Computed values

PbSnS$_{2}$ (space group Pm, #6) | vdW-DF3-opt2 | exfoliation energy 32.4 meV/Å²